DFT results

* Al2GaAs3 (space group Cc), antisite arsenic on the gallium sublattice (As_Ga): r2SCAN with HSE06 band edges FWHM at 300 K of the luminescence from electron capture by a centre of charge +1 0.24 eV